Calculated properties

compound; space group; system; theory; result; measured
Ca-Au-Zn-Al compound Ca2Au3Zn4Al; C222; substitutional cadmium impurity at the zinc site (CdZn) (site 1 of 3), sublattice concentration 1/12; PBEsol; "lattice parameter along the a axis 5.783 angstrom; cell parameter along the b axis 5.800 angstrom; length of lattice vector c 11.54 angstrom; average of the 8 shortest interatomic distances from the doping site 2.822 angstrom; lattice volume change on a per-atom basis 1.242 %"; -
Ti8CN4; R-3m; Bi substituting for Ti (3-fold site), 1 in 16; PBEsol; "lattice parameter along the a axis 5.946 angstrom; length of lattice vector c 15.14 angstrom; average of the 3 shortest interatomic distances from the doping site 2.744 angstrom; lattice volume change on a per-atom basis 4.054 %"; -
SnSi3Ge4; Pm; substitutional phosphorus impurity at the germanium site (PGe) (site 6 of 8), sublattice concentration 1/16; r2SCAN; "lattice parameter along the a axis 6.942 angstrom; cell parameter along the b axis 4.050 angstrom; length of lattice vector c 13.26 angstrom; average of the 4 shortest interatomic distances from the doping site 2.450 angstrom; lattice volume change on a per-atom basis -0.354 %"; -
indium gallium telluride (InGa3Te4); P63mc; -; r2SCAN+D3(BJ); "lattice parameter along the a axis 4.126 angstrom; length of lattice vector c 34.44 angstrom"; -
TaReSi; P31m; -; r2SCAN; "lattice parameter along the a axis 6.830 angstrom; length of lattice vector c 3.283 angstrom"; -
L12 Co3Ta; -; substitutional tungsten impurity at the tantalum site (WTa), sublattice concentration 1/8; r2SCAN; "lattice parameter along the a axis 3.595 angstrom; average of the 12 shortest interatomic distances from the doping site 2.516 angstrom; lattice volume change on a per-atom basis -0.464 %"; -
argutite (germania); -; substitutional sodium impurity at the germanium site (NaGe), sublattice concentration 1/16; r2SCAN; "lattice parameter along the a axis 4.452 angstrom; length of lattice vector c 2.887 angstrom; average of the 6 shortest interatomic distances from the doping site 2.095 angstrom; lattice volume change on a per-atom basis 2.518 %"; -
Hf-Nb-Fe compound HfNb2Fe9; R-3m; -; PBEsol; "lattice parameter along the a axis 4.715 angstrom; length of lattice vector c 23.02 angstrom"; -
montroydite (mercury(II) oxide); Pnma; substitutional selenium impurity at the mercury site (SeHg), sublattice concentration 1/16; r2SCAN+rVV10; "lattice parameter along the a axis 6.728 angstrom; cell parameter along the b axis 5.367 angstrom; length of lattice vector c 3.550 angstrom; average of the 2 shortest interatomic distances from the doping site 1.883 angstrom; lattice volume change on a per-atom basis -0.052 %"; -
Sn4Ge3Si9; Pm; substitutional aluminum impurity at the tin site (AlSn) (next to 2 Si and 2 Sn), sublattice concentration 1/8; r2SCAN; "lattice parameter along the a axis 7.076 angstrom; cell parameter along the b axis 4.018 angstrom; length of lattice vector c 13.49 angstrom; average of the 4 shortest interatomic distances from the doping site 2.523 angstrom; lattice volume change on a per-atom basis -1.200 %"; -
Pt-Ag compound PtAg3; Pm-3m; substitutional cadmium impurity at the silver site (CdAg), sublattice concentration 1/24; r2SCAN; "lattice parameter along the a axis 4.056 angstrom; average of the 12 shortest interatomic distances from the doping site 2.876 angstrom; lattice volume change on a per-atom basis 0.313 %"; -
Ca3TeO6 (calcium orthotellurate); P21/c; substitutional silver impurity at the calcium site (AgCa) (6-fold site), sublattice concentration 1/12; HSE06; "lattice parameter along the a axis 5.526 angstrom; cell parameter along the b axis 5.758 angstrom; length of lattice vector c 9.804 angstrom; average of the 6 shortest interatomic distances from the doping site 2.324 angstrom; lattice volume change on a per-atom basis -0.223 %"; -
La6AuGa; C2/m; Ge substituting for Ga, 1 in 4; r2SCAN; "lattice parameter along the a axis 7.836 angstrom; cell parameter along the b axis 7.844 angstrom; length of lattice vector c 8.952 angstrom; average of the 8 shortest interatomic distances from the doping site 3.233 angstrom; lattice volume change on a per-atom basis -0.128 %"; -
In8TeS2Se5; Pm; -; HSE06+D3; "lattice parameter along the a axis 9.719 angstrom; cell parameter along the b axis 4.028 angstrom; length of lattice vector c 12.74 angstrom; density 5.184 g cm⁻³; mean distance to the closest neighbouring atom 2.607 angstrom; lattice angle β of the conventional cell 104.8 deg"; -
B4CO4; I-4; -; HSE06; "lattice parameter along the a axis 5.686 angstrom; length of lattice vector c 3.679 angstrom; density 3.330 g cm⁻³; mean distance to the closest neighbouring atom 1.499 angstrom; shortest nearest-neighbor distance 1.492 angstrom"; -
Co2HfBGe; I4mm; -; r2SCAN; "lattice parameter along the a axis 3.603 angstrom; length of lattice vector c 9.263 angstrom; density 10.49 g cm⁻³; mean distance to the closest neighbouring atom 2.216 angstrom; average distance from Ge to its 5 nearest neighbors 2.288 angstrom"; -
ScTe; P63/mmc; In substituting for Sc, 1 in 16; r2SCAN; "lattice parameter along the a axis 4.162 angstrom; length of lattice vector c 13.86 angstrom; average of the 6 shortest interatomic distances from the doping site 3.069 angstrom; lattice volume change on a per-atom basis 2.254 %"; -
SrCo2GeP; I4mm; -; r2SCAN; "lattice parameter along the a axis 3.773 angstrom; length of lattice vector c 12.03 angstrom; density 5.993 g cm⁻³; mean distance to the closest neighbouring atom 2.404 angstrom; shortest nearest-neighbor distance 2.172 angstrom"; -
barium lanthanum antimonide (BaLa5Sb6); C2/m; substitutional zirconium impurity at the lanthanum site (ZrLa) (site 3 of 3), sublattice concentration 1/15; r2SCAN; "lattice parameter along the a axis 8.082 angstrom; cell parameter along the b axis 14.01 angstrom; length of lattice vector c 8.075 angstrom; average of the 6 shortest interatomic distances from the doping site 3.060 angstrom; lattice volume change on a per-atom basis -1.838 %"; -
Ir-Rh compound IrRh8; I4/mmm; -; r2SCAN; "lattice parameter along the a axis 8.071 angstrom; length of lattice vector c 3.804 angstrom; density 13.61 g cm⁻³; mean distance to the closest neighbouring atom 2.677 angstrom; shortest nearest-neighbor distance 2.669 angstrom"; -
Mg-Hf-Ni-Bi compound MgHfNi2Bi2; Fdd2; -; r2SCAN; "lattice parameter along the a axis 8.766 angstrom; cell parameter along the b axis 8.766 angstrom; length of lattice vector c 12.41 angstrom"; -
LuTeH; P-6m2; -; r2SCAN; "lattice parameter along the a axis 3.919 angstrom; length of lattice vector c 4.153 angstrom; density 9.127 g cm⁻³; mean distance to the closest neighbouring atom 2.532 angstrom; average distance from Te to its 12 nearest neighbors 3.071 angstrom"; -
cubic perovskite OsBaO3; -; substitutional antimony impurity at the osmium site (SbOs), sublattice concentration 1/7; r2SCAN; "lattice parameter along the a axis 4.077 angstrom; average of the 6 shortest interatomic distances from the doping site 2.171 angstrom; lattice volume change on a per-atom basis 3.733 %"; -
SnGeSi; P-3m1; -; r2SCAN; "lattice parameter along the a axis 4.130 angstrom; length of lattice vector c 10.41 angstrom"; -
BaRh2Zn2; I4/mmm; Cs substituting for Ba, 1 in 5; r2SCAN; "lattice parameter along the a axis 4.522 angstrom; length of lattice vector c 10.76 angstrom; average of the 18 shortest interatomic distances from the doping site 3.672 angstrom; lattice volume change on a per-atom basis 7.493 %"; -
Sn2Si3C2Ge3; C2; substitutional antimony impurity at the tin site (SbSn), sublattice concentration 1/6; r2SCAN; "lattice parameter along the a axis 11.34 angstrom; cell parameter along the b axis 5.234 angstrom; length of lattice vector c 8.285 angstrom; average distance from the impurity site to its closest neighbour 2.289 angstrom; lattice volume change on a per-atom basis 0.058 %"; -
cubic barium fluoride; Fm-3m; -; HSE06; "lattice parameter along the a axis 6.207 angstrom; density 4.869 g cm⁻³; mean distance to the closest neighbouring atom 2.688 angstrom; shortest nearest-neighbor distance 2.688 angstrom"; a = 6.2 Å (cF12), density = 4.89 g/cm³ (fluorite, single crystal)
scandium arsenide (Sc3As2); Pnma; substitutional zinc impurity at the arsenic site (ZnAs) (7-fold site), sublattice concentration 1/16; r2SCAN; "lattice parameter along the a axis 7.141 angstrom; cell parameter along the b axis 3.883 angstrom; length of lattice vector c 14.79 angstrom; average of the 7 shortest interatomic distances from the doping site 2.788 angstrom; lattice volume change on a per-atom basis 0.257 %"; -
hafnium zirconium copper silicide (HfZrCuSi4); -; (001)-oriented film, thickness: approx. 7 Å, indexing: ordered cell; PBEsol; "lattice parameter along the a axis 3.661 angstrom; cell parameter along the b axis 32.27 angstrom; mean distance to the closest neighbouring atom 2.470 angstrom; out-of-plane distance between the outermost atoms 5.711 angstrom"; -
TiTa2Nb3Ru6; I4mm; -; r2SCAN; "lattice parameter along the a axis 4.328 angstrom; length of lattice vector c 20.08 angstrom"; -
PtPdNi2; R-3m; Co substituting for Ni (next to 9 Ni and 3 Pd), 25% Co; PBEsol; "lattice parameter along the a axis 2.647 angstrom; length of lattice vector c 50.99 angstrom; average of the 12 shortest interatomic distances from the doping site 2.577 angstrom; lattice volume change on a per-atom basis 0.097 %"; -
CaRb2Cl2I2; I4/mmm; -; HSE06; "lattice parameter along the a axis 5.406 angstrom; length of lattice vector c 18.81 angstrom; density 3.236 g cm⁻³; mean distance to the closest neighbouring atom 3.109 angstrom; shortest nearest-neighbor distance 2.703 angstrom"; -